AgIn2PSe2 in I-4m2 / DFT-r2SCAN / V/N 27.3 Å³ per atom
sodium hexafluoroiridate(IV) in P-31m, at 5 gigapascals / DFT (LDA) (remark: doubtful: it relaxed to a cell whose proportions differ from the given one's by over 8%) / V/N 11.4 Å³ per atom
TeAsI in P21/m / HSE06+D3 / V/N 33.2 Å³ per atom
TaP in Cmcm, +2% biaxial strain in the (001) plane / DFT (LDA) / V/N 15.1 Å³ per atom